Calculated properties

When an N DB with two Si back bonds near the Si3N4/Al0.25Ga0.75N interfaces on the polar faces (4.8 Å into the amorphous Si3N4 from interface 2, the N face, (000-1), of Al0.25Ga0.75N against Si3N4, total charge 0, reaction: N-H + H′2 → N-H′ + HH′) is calculated with HSE06 hybrid DFT (remark: one path at one site in one model; not checked against measurements), the energy of the initial state relative to the neutral passivated site alone and H2 in the gas is 0.65 eV and the energy of the final state relative to the neutral passivated site alone and H2 in the gas is 0.65 eV.
When a Si dangling bond with three Si back-bonds in the near-interface region of Si(001) covered by HfO2 (0.7 Å into the Si from interface 2, the lower (001) face of Si against HfO2, total charge 0, reaction: Si-H + H′2 → Si-H′ + HH′) is calculated with HISS (remark: one path at one site in one model; the same calculation in HSE06 missed its lab check), the energy of the initial state relative to the neutral passivated site alone and H2 in the gas is 0.08 eV, the energy of the transition state relative to the neutral passivated site alone and H2 in the gas is 1.89 eV and the energy of the final state relative to the neutral passivated site alone and H2 in the gas is 0.41 eV.
When an N dangling bond back-bonded to two Si atoms near the nitrided SiO2/Si0.75Ge0.25(110) interface, with the Si0.75Ge0.25 strained to Si (0.3 Å into the amorphous SiO2 from interface 2, total charge 0, reaction: N-H + H′2 → N-H′ + HH′) is calculated with HSE06 hybrid DFT (remark: one path at one site in one model; this method missed its lab check), the energy of the initial state relative to the neutral passivated site alone and H2 in the gas is 0.37 eV, the energy of the transition state relative to the neutral passivated site alone and H2 in the gas is 3.55 eV and the energy of the final state relative to the neutral passivated site alone and H2 in the gas is 0.37 eV.